{"compound": "ZnO (zinc monoxide)", "system": "Zn vacancy, charge +1, spin 3/2, about C3v symmetry, nucleus: Zn with 4 O at 1.94 to 2.00 Å, 2.0 Å from the atom with the most spin, mean of 6 alike", "method": "PBEsol on HSE06 geometries", "remark": "the isotropic part lacks core polarization", "isotropic hyperfine coupling constant of ⁶⁷Zn [MHz]": -5.46, "axial component (A∥ − A_iso)/2 of the ⁶⁷Zn hyperfine tensor [MHz]": -0.55}